Calculated properties

HSE06 on r2SCAN geometries gives a Ga atom (bonded to 4 O; 2.82 Å from the defect) at an O vacancy holding two H (charge 0; as two H on metals; the missing O was bonded to 2 In, 1 Ga and 1 Zn; nearest metals Ga at 1.7 Å, Zn at 2.0 Å, In at 2.2 Å, In at 2.6 Å and Zn at 3.3 Å) in amorphous InGaZnO4 (cooled at 3 K/ps) (remark: such values missed their lab check; a learned potential made the glass) a quadrupole coupling C_Q of ⁷¹Ga of -17.6 MHz.